Simulation summary

crystal  space group  case  theory  remark  result
Re3Ge7  Cmcm  r2SCAN structure, axes a < b < c  LAK + Boltzmann transport with a constant relaxation time  the same calculation in r2SCAN missed its lab check on Hall coefficients for a constant mean free path; so anisotropic that a polycrystal's value can lie far from the mean  initial slope dρ_H/dB of the ordinary Hall resistivity for B ∥ a at 295 K (negative if electron-like) -62.6 ×10⁻¹⁰ m³/C; ordinary low-field Hall coefficient RH for B ∥ b at 295 K (negative for electrons) -13.0 ×10⁻¹⁰ m³/C; low-field ordinary Hall coeff. (295 K, B ∥ c, n-type negative) -5.95 ×10⁻¹⁰ m³/C; directionally averaged low-field Hall coefficient R0 at T = 295 K -27.2 ×10⁻¹⁰ m³/C
MgCu2-type Pt2Y  -  r2SCAN structure  r2SCAN + Boltzmann transport with a constant mean free path  this method missed its lab check; the bands' parts of the mean Hall coefficient nearly cancel, so unequal scattering could change even its sign  ordinary Hall coefficient for ωcτ ≪ 1 at 295 K (RH < 0 for electrons) 2.57 ×10⁻¹⁰ m³/C
yttrium cobalt germanide (YCoGe2)  Cmcm  r2SCAN structure, axes c < a < b  LAK + Boltzmann transport with a constant mean free path  the same calculation in r2SCAN missed its lab check; so anisotropic that a polycrystal's value can lie far from the mean  initial slope dρ_H/dB of the ordinary Hall resistivity for B ∥ a at 295 K (negative if electron-like) 2.95 ×10⁻¹⁰ m³/C; ordinary low-field Hall coefficient RH for B ∥ b at 295 K (negative for electrons) 0.533 ×10⁻¹⁰ m³/C; low-field ordinary Hall coeff. (295 K, B ∥ c, n-type negative) 1.25 ×10⁻¹⁰ m³/C; directionally averaged low-field Hall coefficient R0 at T = 295 K 1.58 ×10⁻¹⁰ m³/C
tetragonal PdO  P4_2/mmc  r2SCAN structure  r2SCAN + Boltzmann transport with a constant mean free path  this method missed its lab check; it has a gap, or nearly one, in some functional, so may be no metal; the mean Hall coefficient's sign depends on the scattering that is assumed; the bands' parts of the mean Hall coefficient nearly cancel, so unequal scattering could change even its sign  initial slope dρ_H/dB of the ordinary Hall resistivity for B ∥ a at 295 K (negative if electron-like) -6.29 ×10⁻¹⁰ m³/C; low-field ordinary Hall coeff. (295 K, B ∥ c, n-type negative) 16.9 ×10⁻¹⁰ m³/C; directionally averaged low-field Hall coefficient R0 at T = 295 K 1.46 ×10⁻¹⁰ m³/C
magnesium iridium beryllium boride (Mg2Ir5BeB2)  P4/mbm  r2SCAN structure  PBEsol + Boltzmann transport with a constant mean free path  the same calculation in r2SCAN missed its lab check; may not be converged; so anisotropic that a polycrystal's value can lie far from the mean  initial slope dρ_H/dB of the ordinary Hall resistivity for B ∥ a at 295 K (negative if electron-like) 2.17 ×10⁻¹⁰ m³/C; low-field ordinary Hall coeff. (295 K, B ∥ c, n-type negative) 3.69 ×10⁻¹⁰ m³/C; directionally averaged low-field Hall coefficient R0 at T = 295 K 2.68 ×10⁻¹⁰ m³/C
Nb5Ge3B  P6_3/mcm  r2SCAN structure  LAK + Boltzmann transport with a constant relaxation time  the same calculation in r2SCAN missed its lab check on Hall coefficients for a constant mean free path; a component's sign depends on the scattering that is assumed  initial slope dρ_H/dB of the ordinary Hall resistivity for B ∥ a at 295 K (negative if electron-like) -5.38 ×10⁻¹⁰ m³/C; low-field ordinary Hall coeff. (295 K, B ∥ c, n-type negative) -0.809 ×10⁻¹⁰ m³/C; directionally averaged low-field Hall coefficient R0 at T = 295 K -3.86 ×10⁻¹⁰ m³/C
CsCl-type TlCa  -  r2SCAN structure  HSE06 + Boltzmann transport with a constant mean free path  the same calculation in r2SCAN missed its lab check  ordinary Hall coefficient for ωcτ ≪ 1 at 295 K (RH < 0 for electrons) 0.070 ×10⁻¹⁰ m³/C
NiPd2Te2  Ibam  r2SCAN structure, axes c < a < b  HSE06 + Boltzmann transport with a constant mean free path  the same calculation in r2SCAN missed its lab check; the mean Hall coefficient's sign depends on the scattering that is assumed  initial slope dρ_H/dB of the ordinary Hall resistivity for B ∥ a at 295 K (negative if electron-like) -0.259 ×10⁻¹⁰ m³/C; ordinary low-field Hall coefficient RH for B ∥ b at 295 K (negative for electrons) -4.05 ×10⁻¹⁰ m³/C; low-field ordinary Hall coeff. (295 K, B ∥ c, n-type negative) -0.338 ×10⁻¹⁰ m³/C; directionally averaged low-field Hall coefficient R0 at T = 295 K -1.55 ×10⁻¹⁰ m³/C